According to RPBE//rev-vdW-DF2, CCHCHCHCH(C)O(a) → CCHCCHCH(C)O(a) + H(a) on the Ru(10-15) facet has an activation barrier from the adsorbed reactant of 1.53 eV.
According to optB88-vdW//rev-vdW-DF2, BHBr2(a) → BBr2(a) + H(a) on the Mo(111) facet (remark: the same calculation in rev-vdW-DF2 missed its lab check; only an estimate, as no saddle converged; a reactant or product has no intact minimum; further bonds break past the saddle) has an activation barrier from the adsorbed reactant of 0.77 eV and an energy of the transition state relative to the gas-phase reactant of -2.13 eV.